DFT results

* KY2CuS4 in #63: PET-OMAD-S (machine-learned potential) formation energy from the elements -1.73 eV/atom